r2SCAN gives ordered Al$_{0.5}$In$_{0.25}$Ga$_{0.25}$Sb (No. 111) a mean atomic volume of 30.7 A^3/atom.
PBEsol predicts that a (0 1 0)-oriented surface of AlGa$_2$PAs$_2$ (No. 44) (4.0 Å thick film) has a calculated minimum direct band gap of 1.781 eV.